Simulation summary

Task: estimate the DFT-LDA result for ordered Na₀.₅Li₁.₅SrTe₂ (Cm, monoclinic).
Answer: formation energy -1.36 eV per atom

Task: estimate the r²SCAN+D3(BJ) result for KH₄WNS₄ (I-4, tetragonal).
Answer: formation energy -0.69 eV per atom

Task: estimate the GGA-PBEsol result for MgHg₂Te₃ (Imm2, orthorhombic).
Answer: formation energy -0.36 eV per atom

Q: What does r2SCAN meta-GGA give for TiNiCuAl (P-6m2, hexagonal)?
A: The formation energy is -0.43 eV per atom.

Task: estimate the N12 result for AgGaZn₅ (P4/mmm, tetragonal).
Answer: formation energy 0.09 eV per atom

Task: estimate the GGA-PBEsol result for SrPtH4 (Immm).
Answer: formation energy -0.57 eV per atom

Task: estimate the GGA-PBEsol result for Y2Ir2Li (Immm).
Answer: formation energy -0.61 eV per atom

Q: What does GGA-PBEsol give for ordered In₀.₈Al₀.₂N (R3m, rhombohedral)?
A: The formation energy is -0.21 eV per atom.

Task: estimate the MS0 result for ScGaCO (R-3m, rhombohedral) (remark: doubtful: it includes the strain energy of another functional's geometry).
Answer: formation energy -1.48 eV per atom

Task: estimate the r²SCAN-L result for MgTi₅ (P-6m2, hexagonal).
Answer: formation energy 0.05 eV per atom

Task: estimate the r2SCAN meta-GGA result for ordered Ir₂Ge₀.₅Si₀.₅ (P4mm, tetragonal).
Answer: formation energy -0.07 eV per atom

Task: estimate the rVV10 result for Zr2TiS2Se4 (P3m1).
Answer: formation energy -1.34 eV per atom